zinc-blende MgSe in F-43m by WC -> cell volume per atom 26.7 Å3/atom
GaIn$_{2}$AlO$_{6}$ in P-6m2 by r²SCAN -> cell volume per atom 11.2 Å3/atom
AlGa$_{2}$P$_{2}$N in Imm2 by MACE-MPA-0 (machine-learned potential) -> cell volume per atom 17.0 Å3/atom
BiNO2F6 in Cmmm, at 6 GPa by PBEsol+D3(BJ) -> cell volume per atom 11.8 Å3/atom
TlKTe$_{2}$ in I4/mcm by PET-OMAD-S+D3(BJ) (machine-learned potential) -> cell volume per atom 30.8 Å3/atom
MnNbTa in Ima2 by HSE -> cell volume per atom 15.8 Å3/atom
ScAl2F9 in P-3m1 by SevenNet-l3i5 (machine-learned potential) -> cell volume per atom 13.6 Å3/atom
CuCdGe$_{2}$P$_{4}$ in I-4 by PET-OMat-S (machine-learned potential) -> cell volume per atom 21.0 Å3/atom